Relaxed structures from a DFT study of an ordered monolayer of the phosphonic acid C12H27O3P (R-PO(OH)2 → RPO3H* + ½ H2, R = dodecyl) on bare Pt(111)

They can include metastable forms, forms that only their symmetry keeps from distorting, and reference structures, such as a clean host or a free molecule. Many lattices were held, and may come from another functional. Learned potentials proposed many of the starting structures, and made any amorphous part.

A slab (12 C, 26 H, 3 O, 1 P and 12 Pt atoms), relaxed in rev-vdW-DF2 with the first 6 atoms held:
54
Lattice="-4.1634 2.4037 0 0 -4.8075 0 0 0 48" pbc="T T F"
Pt 0 -3.205 1
Pt -1.388 -0.801 1
Pt -2.776 1.603 1
Pt -2.776 -1.603 3.266
Pt 0 -1.603 3.266
Pt -1.388 0.801 3.266
Pt -0.003 -4.48 5.61
Pt -1.404 -2.077 5.556
Pt -2.761 0.329 5.555
Pt -2.774 -2.243 7.92
Pt -4.16 0.162 7.861
Pt -1.369 0.158 7.936
O -2.603 -2.26 10.055
O -1.497 0.094 10.141
H -0.548 -3.327 10.539
P -2.526 -0.883 10.721
O -3.992 -0.23 10.696
H -1.111 -1.568 12.474
C -2.126 -1.138 12.462
H -3.265 1.837 12.58
H -2.072 -0.147 12.948
C -3.118 -2.055 13.182
H -4.107 -1.562 13.234
H -1.66 -2.918 14.524
C -2.649 -2.423 14.589
H -3.795 0.558 14.74
H -2.482 -1.501 15.179
C -3.617 1.473 15.337
H -0.438 -0.43 15.421
H -2.137 0.587 16.644
C -3.124 1.083 16.73
H -0.098 -3.153 16.884
H -2.948 -2.81 17.328
C -4.083 0.165 17.482
H -0.905 -1.742 17.573
H -2.596 -0.723 18.778
C -3.581 -0.225 18.871
H -0.554 -4.461 19.044
H -3.398 0.69 19.466
C -0.371 -3.543 19.635
H -1.356 -3.045 19.729
H -3.037 -2.019 20.923
C -4.02 -1.516 21.022
H -0.999 -0.938 21.237
H -3.826 -0.594 21.602
C -0.802 -0.012 21.812
H -1.783 0.492 21.915
H -3.462 1.511 23.085
C -0.269 -0.374 23.197
H -1.451 -2.184 23.478
H -0.051 -4.254 23.755
C -1.222 -1.246 24.009
H -2.178 -0.727 24.187
H -0.797 -1.508 24.991

A slab (12 C, 26 H, 3 O, 1 P and 12 Pt atoms), relaxed in rev-vdW-DF2 with the first 6 atoms held:
54
Lattice="-4.1634 2.4037 0 0 -4.8075 0 0 0 48" pbc="T T F"
Pt 0 -3.205 1
Pt -1.388 -0.801 1
Pt -2.776 1.603 1
Pt -2.776 -1.603 3.266
Pt 0 -1.603 3.266
Pt -1.388 0.801 3.266
Pt -0.004 -4.464 5.615
Pt -1.407 -2.059 5.564
Pt -2.762 0.343 5.558
Pt -2.772 -2.221 7.94
Pt -4.151 0.186 7.869
Pt -1.367 0.186 7.927
O -1.583 0.163 10.054
O -2.687 -2.289 10.151
H -3.64 -0.911 10.552
P -1.661 -3.272 10.728
O -0.195 -2.621 10.713
C -2.068 -3.55 12.464
H -0.929 -0.577 12.534
H -3.083 0.828 12.466
H -2.118 -2.569 12.968
H -0.087 -3.994 13.224
C -1.076 0.322 13.16
H -2.53 -0.577 14.483
C -1.541 -0.085 14.558
H -0.403 -1.92 14.66
H -1.704 0.821 15.174
C -0.571 -1.017 15.277
H -3.746 1.88 15.361
H -2.043 -1.923 16.576
C -1.055 -1.43 16.665
H -4.084 -0.864 16.796
H -1.228 -0.524 17.277
C -0.098 -2.36 17.405
H -3.275 0.536 17.504
H -1.596 -3.254 18.684
C -0.608 -2.763 18.787
H -3.649 -2.202 18.961
H -0.791 -1.852 19.389
C -3.831 -1.284 19.553
H -2.844 -0.795 19.661
H -1.183 0.243 20.824
C -0.2 -4.066 20.934
H -3.233 1.313 21.167
H -0.397 -3.143 21.512
C -3.429 -2.565 21.735
H -2.446 -2.067 21.845
H -0.784 -1.03 23
C -3.976 1.89 23.118
H -2.802 0.078 23.421
H -0.033 -4.389 23.668
C -3.031 1.021 23.943
H -2.075 -3.268 24.123
H -3.464 0.767 24.923

A slab (12 C, 26 H, 3 O, 1 P and 12 Pt atoms), relaxed in rev-vdW-DF2 with the first 6 atoms held:
54
Lattice="-4.1634 2.4037 0 0 -4.8075 0 0 0 48" pbc="T T F"
Pt 0 -3.205 1
Pt -1.388 -0.801 1
Pt -2.776 1.603 1
Pt -2.776 -1.603 3.266
Pt 0 -1.603 3.266
Pt -1.388 0.801 3.266
Pt -4.157 -2.399 5.534
Pt -1.387 -2.419 5.545
Pt -2.794 0.011 5.559
Pt -1.395 -0.801 7.784
Pt -0.026 -3.198 7.874
Pt -2.791 1.6 7.873
O -0.098 -3.365 10.016
O -2.784 -3.101 10.057
H -2.051 0.175 10.47
P -3.11 -1.73 10.669
O -1.814 -0.785 10.674
C -3.512 -2.013 12.408
H -0.305 -0.157 12.411
H -2.242 1.062 12.648
H -3.687 -1.024 12.869
C -2.445 -2.797 13.176
H -1.492 -2.234 13.175
C -2.872 -3.104 14.613
H -3.854 1.192 14.595
H -1.696 -0.098 14.796
H -3.035 -2.159 15.166
H -0.897 -3.459 15.422
C -1.875 0.832 15.371
H -3.326 -0.029 16.723
C -2.339 0.471 16.781
H -1.192 -1.354 16.948
H -2.507 1.397 17.364
C -1.37 -0.433 17.537
H -0.385 0.069 17.615
H -2.848 -1.31 18.851
C -1.862 -0.811 18.933
H -0.723 -2.641 19.117
H -2.042 0.11 19.521
C -0.906 -1.719 19.702
H -4.085 1.184 19.793
H -2.403 -2.592 20.996
C -1.42 -2.09 21.092
H -0.282 -3.917 21.316
H -1.612 -1.165 21.668
C -0.475 -2.987 21.886
H -3.656 -0.083 21.986
H -1.981 0.948 23.163
C -1.01 -3.342 23.273
H -3.996 2.058 23.565
H -1.227 -2.411 23.826
C -0.058 -4.211 24.09
H -3.264 -1.289 24.264
H -0.484 -4.466 25.073

A slab (12 C, 26 H, 3 O, 1 P and 12 Pt atoms), relaxed in rev-vdW-DF2 with the first 6 atoms held:
54
Lattice="-4.1634 2.4037 0 0 -4.8075 0 0 0 48" pbc="T T F"
Pt 0 -3.205 1
Pt -1.388 -0.801 1
Pt -2.776 1.603 1
Pt -2.776 -1.603 3.266
Pt 0 -1.603 3.266
Pt -1.388 0.801 3.266
Pt -2.834 -0.042 5.544
Pt -0.069 -0.018 5.526
Pt -1.438 -2.423 5.574
Pt -2.978 1.514 7.793
Pt -0.214 -3.292 7.882
Pt -1.602 -0.898 7.879
O -1.616 -0.746 10.015
O -0.137 -3.413 10.081
H -3.553 0.509 10.468
O -3.314 1.477 10.63
P -0.454 0.011 10.662
C -0.817 0.198 12.422
H -1.74 0.792 12.518
H -2.866 -2.017 12.842
H -1.041 -0.825 12.775
H -3.774 -0.522 13.085
C -3.819 -1.618 13.232
C -3.921 -1.96 14.72
H -4.004 1.747 14.819
H -1.795 -1.821 15.036
H -0.695 -3.952 15.144
C -2.724 -1.486 15.539
H -2.683 -0.379 15.542
H -2.796 -3.117 16.951
C -2.72 -2.012 16.974
H -0.575 -1.937 17.209
H -3.626 -1.661 17.506
C -1.477 -1.62 17.768
H -1.415 -0.516 17.837
H -1.512 -3.327 19.093
C -1.438 -2.225 19.172
H -3.451 0.228 19.396
H -2.334 -1.904 19.737
C -0.185 -1.863 19.964
H -0.114 -0.761 20.054
H -0.21 -3.592 21.262
C -0.15 -2.49 21.357
H -2.166 -0.018 21.614
H -1.057 -2.19 21.917
C -3.076 0.278 22.172
H -3.018 1.379 22.276
H -3.093 -1.468 23.439
C -3.058 -0.369 23.556
H -0.904 -0.252 23.88
H -3.981 -0.094 24.097
C -1.842 0.014 24.394
H -1.816 -3.707 24.582
H -1.847 -0.495 25.371

A slab (24 C, 52 H, 6 O, 2 P and 28 Pt atoms), relaxed in rev-vdW-DF2 with the first 14 atoms held:
112
Lattice="-9.7146 -2.4037 0 0 -4.8075 0 0 0 48" pbc="T T F"
Pt -6.939 -5.609 1
Pt -4.163 -5.609 1
Pt -8.327 -3.205 1
Pt -5.551 -3.205 1
Pt -2.776 -3.205 1
Pt 0 -3.205 1
Pt -1.388 -0.801 1
Pt -8.327 -6.41 3.266
Pt -6.939 -4.006 3.266
Pt -4.163 -4.006 3.266
Pt -1.388 -4.006 3.266
Pt -5.551 -1.603 3.266
Pt -2.776 -1.603 3.266
Pt 0 -1.603 3.266
Pt -8.359 -4.817 5.527
Pt -2.822 -4.824 5.518
Pt -4.211 -2.401 5.547
Pt -1.42 -2.427 5.51
Pt -5.569 -4.809 5.606
Pt -0.018 -4.811 5.555
Pt -6.96 -2.433 5.561
Pt -7.036 -5.644 7.805
Pt -2.881 -3.257 7.802
Pt -0.155 -3.267 7.847
Pt -8.447 -3.241 7.836
Pt -1.521 -0.852 7.788
Pt -4.252 -5.66 7.922
Pt -5.655 -3.249 7.941
O -8.438 -3.334 9.973
O -0.298 -3.018 9.981
O -5.653 -3.047 10.123
O -4.008 -1.03 10.168
H -7.756 -6.635 10.398
O -7.523 -5.66 10.522
P -8.804 -4.703 10.583
H -3.45 -4.351 10.562
O -3.177 -3.384 10.706
P -4.426 -2.389 10.766
H -0.519 -4.932 11.815
C -9.118 -4.335 12.307
H -1.525 -1.498 12.268
H -5.812 -5.138 12.471
C -0.583 -0.976 12.517
C -4.664 -2.168 12.56
H -8.182 -3.883 12.684
H -6.776 -1.758 12.82
H -9.26 -5.281 12.857
H -3.693 -1.769 12.909
C -5.809 -6.081 13.046
H -4.745 -3.184 12.988
H -1.709 -3.458 13.61
C -0.595 -0.478 13.961
H -2.702 -4.816 14.13
H -9.34 -2.387 14.175
C -1.727 -4.322 14.301
H -6.864 -3.951 14.442
C -5.721 -5.782 14.55
H -0.635 -1.344 14.65
H -4.75 -5.299 14.772
H -7.827 -5.372 14.857
C -6.854 -4.879 15.047
H -5.722 -1.922 15.123
H -2.764 -2.012 15.51
C -1.636 -3.846 15.75
H -0.656 -3.35 15.906
H -3.733 -3.394 16.026
C -2.753 -2.898 16.173
H -7.92 -2.673 16.311
H -1.63 -4.726 16.422
C -6.769 -4.495 16.526
H -5.8 -3.998 16.723
H -8.879 -4.076 16.789
C -7.908 -3.57 16.963
H -6.771 -5.409 17.151
H -3.771 -5.433 17.428
C -2.621 -2.449 17.627
H -1.643 -1.947 17.766
H -4.716 -2.023 17.946
C -3.74 -1.517 18.084
H -8.976 -6.116 18.186
H -2.592 -3.34 18.285
C -7.823 -3.128 18.425
H -6.853 -2.622 18.598
H -0.216 -0.301 18.691
C -8.959 -7.003 18.849
H -7.815 -4.02 19.081
H -4.764 -4.07 19.355
C -3.598 -1.077 19.54
H -2.624 -5.374 19.672
H -5.696 -5.476 19.874
C -4.722 -4.963 20.009
H -0.311 -2.333 20.089
H -3.557 -1.971 20.191
C -8.857 -6.549 20.306
H -7.888 -6.033 20.46
H -1.248 -3.738 20.601
C -0.278 -3.223 20.748
H -8.829 -2.629 20.966
H -5.784 -2.706 21.283
C -4.582 -4.519 21.465
H -3.612 -4.002 21.592
H -6.691 -4.125 21.847
C -5.72 -3.606 21.917
H -1.382 -0.973 22.007
H -4.536 -5.411 22.117
C -0.16 -2.772 22.205
H -8.912 -4.648 22.343
H -2.275 -2.392 22.59
C -1.308 -1.866 22.649
H -0.113 -3.662 22.858
H -5.593 -3.276 22.96
H -1.178 -1.524 23.688

A slab (24 C, 52 H, 6 O, 2 P and 28 Pt atoms), relaxed in rev-vdW-DF2 with the first 14 atoms held:
112
Lattice="-9.7146 -2.4037 0 0 -4.8075 0 0 0 48" pbc="T T F"
Pt -6.939 -5.609 1
Pt -4.163 -5.609 1
Pt -8.327 -3.205 1
Pt -5.551 -3.205 1
Pt -2.776 -3.205 1
Pt 0 -3.205 1
Pt -1.388 -0.801 1
Pt -8.327 -6.41 3.266
Pt -6.939 -4.006 3.266
Pt -4.163 -4.006 3.266
Pt -1.388 -4.006 3.266
Pt -5.551 -1.603 3.266
Pt -2.776 -1.603 3.266
Pt 0 -1.603 3.266
Pt -8.325 -4.829 5.538
Pt -5.547 -4.826 5.527
Pt -2.761 -4.812 5.53
Pt -6.943 -2.418 5.51
Pt -4.147 -2.394 5.539
Pt -0.01 -4.808 5.601
Pt -1.359 -2.399 5.571
Pt -6.901 -5.656 7.847
Pt -4.165 -5.63 7.837
Pt -8.266 -3.254 7.826
Pt -5.545 -3.236 7.793
Pt -2.77 -3.215 7.791
Pt -9.659 -5.648 7.916
Pt -1.336 -0.827 7.904
O -4.147 -5.372 9.916
O -9.652 -5.6 10.045
O -1.549 -0.908 10.046
O -7.162 -6.143 10.382
H -1.583 -3.193 10.387
O -2.57 -3.424 10.473
H -7.385 -2.33 10.474
P -2.807 -5.012 10.575
O -7.943 -3.781 10.837
P -8.383 -5.216 10.871
H -4.988 -4.28 12.113
C -3.101 -5.365 12.311
H -3.383 -1.624 12.336
H -9.047 -6.881 12.397
C -8.751 -5.827 12.542
H -0.992 -2.492 12.65
H -2.162 -5.249 12.877
C -4.227 -4.485 12.887
H -7.797 -5.833 13.099
H -3.804 -3.508 13.185
C -0.112 -2.643 13.302
H -9.445 -4.038 13.548
H -5.41 -6.064 13.754
C -4.903 -5.139 14.091
H -6.652 -3.858 14.059
H -0.99 -4.337 14.321
C -0.557 -3.353 14.585
H -2.386 -2.21 14.715
H -4.135 -5.46 14.822
C -5.905 -4.225 14.793
H -9.39 -5.978 15.216
H -5.379 -3.325 15.168
C -1.581 -2.553 15.392
H -7.158 -5.805 15.577
H -1.102 -1.634 15.784
C -6.614 -4.918 15.955
H -8.338 -3.605 16.025
H -2.745 -4.215 16.14
C -2.212 -3.333 16.546
H -5.854 -5.312 16.659
C -7.579 -4.015 16.722
H -3.947 -2.052 16.705
H -7.027 -3.141 17.119
H -1.417 -3.736 17.205
C -3.182 -2.491 17.376
H -8.851 -5.598 17.473
H -2.638 -1.632 17.815
C -8.28 -4.737 17.873
H -4.456 -4.109 18.046
H -0.248 -0.977 18.014
H -7.515 -5.173 18.546
C -3.886 -3.269 18.489
C -9.213 -3.843 18.688
H -5.581 -1.935 18.664
H -8.633 -3.002 19.117
H -3.128 -3.733 19.151
C -4.826 -2.402 19.328
H -0.809 -3.017 19.38
C -0.217 -2.187 19.811
H -4.254 -1.563 19.771
H -6.122 -4.004 19.991
H -1.886 -0.823 19.998
C -5.541 -3.173 20.438
H -9.178 -5.069 20.468
H -7.211 -1.808 20.631
C -1.128 -1.296 20.654
H -4.788 -3.649 21.096
H -0.536 -0.463 21.081
C -6.469 -2.304 21.288
H -2.421 -2.881 21.352
C -1.836 -2.047 21.782
H -5.885 -1.488 21.754
H -7.803 -3.889 21.903
H -3.524 -5.487 21.985
C -7.205 -3.088 22.375
H -1.078 -2.514 22.438
H -8.863 -6.498 22.62
C -2.752 -1.151 22.616
H -6.464 -3.601 23.017
H -2.18 -5.148 23.1
C -8.111 -2.209 23.238
H -3.268 -1.718 23.407
H -7.528 -6.242 23.764
H -8.651 -2.799 23.995

A slab (24 C, 52 H, 6 O, 2 P and 28 Pt atoms), relaxed in rev-vdW-DF2 with the first 14 atoms held:
112
Lattice="-9.7146 -2.4037 0 0 -4.8075 0 0 0 48" pbc="T T F"
Pt -6.939 -5.609 1
Pt -4.163 -5.609 1
Pt -8.327 -3.205 1
Pt -5.551 -3.205 1
Pt -2.776 -3.205 1
Pt 0 -3.205 1
Pt -1.388 -0.801 1
Pt -8.327 -6.41 3.266
Pt -6.939 -4.006 3.266
Pt -4.163 -4.006 3.266
Pt -1.388 -4.006 3.266
Pt -5.551 -1.603 3.266
Pt -2.776 -1.603 3.266
Pt 0 -1.603 3.266
Pt -8.343 -4.819 5.534
Pt -5.525 -4.805 5.527
Pt -9.707 -2.402 5.533
Pt -6.922 -2.417 5.504
Pt -4.135 -2.397 5.544
Pt -2.767 -4.804 5.588
Pt -1.382 -2.43 5.597
Pt -6.906 -5.618 7.776
Pt -8.285 -3.228 7.81
Pt -5.547 -3.222 7.787
Pt -1.307 -0.812 7.833
Pt -9.627 -5.636 7.934
Pt -4.094 -5.583 7.851
Pt -2.686 -3.197 7.936
O -9.68 -5.8 10.038
O -4.247 -5.653 9.958
O -5.501 -3.094 9.998
O -2.956 -3.093 10.104
H -6.466 -2.808 10.322
P -4.189 -2.281 10.501
O -7.863 -2.766 10.721
P -8.65 -6.297 11.056
H -7.79 -4.246 11.118
O -7.54 -5.206 11.362
H -0.921 -1.149 12.115
H -5.412 -4.114 12.254
C -4.468 -2.157 12.275
H -5.282 -1.411 12.331
H -0.739 -3.435 12.493
C -9.587 -6.513 12.593
H -3.583 -1.692 12.739
C -4.91 -3.451 12.977
C -0.352 -0.708 12.956
H -9.194 -3.765 13.135
H -4.029 -4.005 13.346
H -8.956 -6.117 13.409
H -6.735 -2.584 13.711
H -2.118 -4.827 13.974
H -6.88 -5.061 14.089
C -5.878 -3.152 14.124
H -2.171 -2.572 14.074
C -1.222 -0.624 14.214
C -6.409 -4.393 14.835
C -1.672 -1.943 14.833
H -5.397 -2.479 14.86
H -0.679 -4.852 14.986
H -0.792 -2.519 15.175
H -5.566 -4.965 15.271
H -8.261 -3.493 15.49
H -3.492 -1.113 15.633
C -7.414 -4.052 15.934
H -8.454 -5.953 15.984
H -3.637 -3.617 15.955
C -2.628 -1.702 16
C -7.956 -5.262 16.692
H -6.943 -3.357 16.656
C -3.148 -2.957 16.695
H -2.131 -1.056 16.75
H -7.112 -5.834 17.126
H -2.301 -3.536 17.108
H -4.978 -2.039 17.376
H -0.055 -1.895 17.37
C -8.928 -4.873 17.804
C -4.135 -2.615 17.809
H -5.195 -4.504 17.873
H -0.285 -4.351 17.915
H -8.421 -4.177 18.499
H -3.648 -1.925 18.526
C -9.484 -6.052 18.599
C -4.691 -3.812 18.574
H -8.646 -6.626 19.042
H -3.857 -4.387 19.022
H -6.503 -2.824 19.207
H -1.563 -2.64 19.259
C -5.667 -3.386 19.669
C -0.725 -3.208 19.706
H -6.767 -5.245 19.847
H -1.816 -5.072 19.893
H -5.163 -2.665 20.342
H -0.202 -2.494 20.37
C -6.235 -4.532 20.504
C -1.286 -4.352 20.548
H -5.405 -5.102 20.962
H -0.452 -0.114 21.004
H -8.006 -3.472 21.133
H -3.059 -3.303 21.187
C -7.18 -4.042 21.601
C -2.229 -3.869 21.649
H -8.31 -5.891 21.854
H -3.334 -0.927 21.896
H -6.642 -3.318 22.241
H -1.691 -3.146 22.289
C -7.754 -5.162 22.465
C -2.792 -4.997 22.51
H -6.952 -5.711 22.985
H -1.984 -0.728 23.034
H -8.442 -4.771 23.232
H -3.49 -4.615 23.272

A slab (12 C, 26 H, 3 O, 1 P and 16 Pt atoms), relaxed in rev-vdW-DF2 with the first 8 atoms held:
58
Lattice="-5.5512 0 0 0 -4.8075 0 0 0 48" pbc="T T F"
Pt -2.776 -3.205 1
Pt 0 -3.205 1
Pt -4.163 -0.801 1
Pt -1.388 -0.801 1
Pt -4.163 -4.006 3.266
Pt -1.388 -4.006 3.266
Pt -2.776 -1.603 3.266
Pt 0 -1.603 3.266
Pt -4.047 -2.489 5.523
Pt -5.441 -0.098 5.54
Pt -2.65 -0.063 5.548
Pt -1.28 -2.478 5.62
Pt -5.18 -3.44 7.84
Pt -3.821 -1.038 7.824
Pt -2.425 -3.445 7.921
Pt -1.009 -1.054 7.923
O -0.878 -0.75 10.038
O -2.588 -3.574 10.11
H -3.038 -2.05 10.648
P -2.059 -0.075 10.749
O -3.269 -1.1 10.905
H -0.487 -2.64 11.794
H -4.991 -4.022 12.115
C -1.542 -4.448 12.417
C -0.34 -3.494 12.481
H -2.428 -3.994 12.897
H -1.338 -0.579 12.961
H -4.62 -1.172 13.406
H -3.571 -2.523 13.804
C -0.135 -2.993 13.914
C -4.515 -2.027 14.099
H -1.066 -2.494 14.252
H -0.007 -3.858 14.593
H -3.307 -4.516 15.096
C -4.398 -1.528 15.541
H -2.279 -1.083 15.51
H -5.342 -1.021 15.826
C -3.226 -0.575 15.78
H -4.311 -2.394 16.225
H -2.018 -3.081 16.772
H -1.013 -4.461 17.219
C -3.136 -0.075 17.222
H -4.08 -4.365 17.486
C -1.957 -3.939 17.469
H -3.067 -0.939 17.91
H -0.741 -1.635 18.473
C -1.884 -3.425 18.907
H -5.308 -3.028 18.923
H -2.824 -2.894 19.151
C -0.697 -2.497 19.167
H -1.837 -4.285 19.603
H -4.971 -0.22 20.166
C -0.626 -1.986 20.607
H -4.029 -1.625 20.706
H -1.56 -1.444 20.846
C -4.974 -1.078 20.858
H -0.592 -2.849 21.298
H -4.968 -0.683 21.886

A slab (12 C, 26 H, 3 O, 1 P and 16 Pt atoms), relaxed in rev-vdW-DF2 with the first 8 atoms held:
58
Lattice="-5.5512 0 0 0 -4.8075 0 0 0 48" pbc="T T F"
Pt -2.776 -3.205 1
Pt 0 -3.205 1
Pt -4.163 -0.801 1
Pt -1.388 -0.801 1
Pt -4.163 -4.006 3.266
Pt -1.388 -4.006 3.266
Pt -2.776 -1.603 3.266
Pt 0 -1.603 3.266
Pt -1.4 -2.45 5.523
Pt -2.798 -0.048 5.525
Pt -4.192 -2.427 5.55
Pt -0.001 -0.018 5.601
Pt -2.824 -3.309 7.8
Pt -1.457 -0.908 7.813
Pt -0.085 -3.329 7.906
Pt -4.201 -0.91 7.906
O -0.241 -3.022 10.015
O -4.093 -1.031 10.095
H -3.636 -4.314 10.635
P -4.618 -2.342 10.732
O -3.406 -3.363 10.894
H -0.634 -0.094 11.77
H -1.692 -1.467 12.089
C -5.145 -1.907 12.397
C -0.789 -0.946 12.458
H -5.358 -2.847 12.937
H -4.258 -1.461 12.885
H -2.06 -3.43 13.375
H -3.109 -4.779 13.778
C -0.995 -0.442 13.89
C -2.164 -4.282 14.072
H -0.063 -4.752 14.228
H -1.125 -1.307 14.569
H -3.368 -1.959 15.059
C -2.282 -3.778 15.512
H -4.401 -3.329 15.472
C -3.454 -2.823 15.744
H -1.338 -3.271 15.795
H -2.371 -4.641 16.199
H -4.667 -0.518 16.73
C -3.548 -2.318 17.184
H -0.12 -1.9 17.174
H -2.605 -1.8 17.449
C -4.728 -1.377 17.427
H -3.617 -3.182 17.874
H -0.405 -3.885 18.425
C -4.806 -0.862 18.865
H -1.384 -0.474 18.88
C -0.446 -4.745 19.122
H -3.868 -0.327 19.11
H -4.852 -1.721 19.56
H -1.744 -2.476 20.116
C -0.519 -4.229 20.56
H -2.671 -3.89 20.661
H -5.142 -3.677 20.796
C -1.732 -3.332 20.81
H -0.544 -0.282 21.254
H -1.74 -2.934 21.837

A slab (12 C, 26 H, 3 O, 1 P and 16 Pt atoms), relaxed in rev-vdW-DF2 with the first 8 atoms held:
58
Lattice="2.7756 4.8075 0 -2.7756 4.8075 0 0 0 48" pbc="T T F"
Pt 0 1.603 1
Pt -1.388 4.006 1
Pt 1.388 4.006 1
Pt 0 6.41 1
Pt 0 3.205 3.266
Pt -1.388 5.609 3.266
Pt 1.388 5.609 3.266
Pt 0 8.012 3.266
Pt -1.386 2.413 5.537
Pt -2.771 4.803 5.54
Pt -1.379 7.225 5.543
Pt 0.003 4.793 5.576
Pt 0.016 1.626 7.801
Pt 0.014 6.439 7.816
Pt -1.362 4.033 7.895
Pt 1.395 4.036 7.91
O -1.461 3.9 10.002
O 1.488 4.01 10.04
H 0.133 1.726 10.389
P 0.041 9.153 10.748
O 0.118 1.092 11.152
H -0.282 7.291 12.108
H -0.589 3.247 12.323
C 0.039 8.324 12.341
H 2.023 3.968 12.964
C -1.375 3.499 13.053
H -1.141 4.506 13.444
H 1.044 6.312 13.785
H 0.719 1.929 13.984
C -1.359 2.469 14.185
C 0.026 2.242 14.789
H 0.704 7.575 14.978
H 0.424 3.197 15.187
H 2.378 5.051 15.498
H -0.686 5.383 15.692
C 0.022 1.19 15.898
C -1.373 5.72 16.493
H -0.668 1.507 16.704
H -0.944 6.666 16.881
H -1.834 3.737 17.228
H 0.661 4.031 17.416
C -1.397 4.68 17.614
C -0.02 4.389 18.212
H -2.081 5.022 18.415
H 0.423 5.334 18.586
H -0.514 2.425 18.974
H -0.785 7.501 19.142
C -0.058 3.364 19.347
C 1.315 3.055 19.942
H -0.731 3.728 20.147
H 1.771 3.991 20.321
H -1.967 5.9 20.693
H 0.559 6.146 20.868
C -1.504 6.832 21.071
C -0.123 6.522 21.649
H 0.604 2.39 21.873
H 0.338 7.428 22.079
H -0.173 5.762 22.445

A slab (12 C, 26 H, 3 O, 1 P and 16 Pt atoms), relaxed in rev-vdW-DF2 with the first 8 atoms held:
58
Lattice="-5.5512 0 0 0 -4.8075 0 0 0 48" pbc="T T F"
Pt -2.776 -3.205 1
Pt 0 -3.205 1
Pt -4.163 -0.801 1
Pt -1.388 -0.801 1
Pt -4.163 -4.006 3.266
Pt -1.388 -4.006 3.266
Pt -2.776 -1.603 3.266
Pt 0 -1.603 3.266
Pt -4.141 -2.447 5.529
Pt -5.539 -0.041 5.524
Pt -2.749 -0.021 5.549
Pt -1.388 -2.422 5.596
Pt -5.485 -3.298 7.816
Pt -4.119 -0.888 7.805
Pt -2.741 -3.293 7.912
Pt -1.309 -0.907 7.893
O -1.161 -0.638 9.986
O -2.836 -3.435 10.129
P -2.31 -4.756 10.737
H -3.301 -1.911 10.661
O -3.529 -0.96 10.921
H -5.346 -3.665 11.628
H -0.825 -2.42 12.331
C -1.697 -4.408 12.391
C -0.489 -3.462 12.463
H -1.433 -0.586 12.817
H -2.541 -4.026 12.989
H -3.788 -2.154 13.381
H -4.715 -4.572 13.736
C -5.313 -3.646 13.802
C -4.409 -2.492 14.234
H -5.038 -1.627 14.511
H -0.504 -3.826 14.605
H -2.883 -3.732 15.13
H -2.027 -1.337 15.092
C -3.518 -2.873 15.417
C -2.623 -1.747 15.932
H -4.153 -3.241 16.247
H -3.251 -0.912 16.297
H -1.04 -3.022 16.665
H -0.197 -0.647 16.793
C -1.681 -2.204 17.045
C -0.795 -1.096 17.613
H -2.278 -2.649 17.865
H -1.431 -0.281 18.007
H -4.779 -2.409 18.31
H -3.915 -0.037 18.495
C -5.407 -1.592 18.713
C -4.504 -0.512 19.306
H -0.457 -2.047 19.525
H -5.124 -4.515 19.744
H -2.934 -1.858 19.924
H -2.043 -4.295 20.192
C -3.549 -1.056 20.37
C -2.638 -4.796 20.974
H -4.139 -1.538 21.172
H -3.224 -4.019 21.491
H -1.934 -0.421 21.703
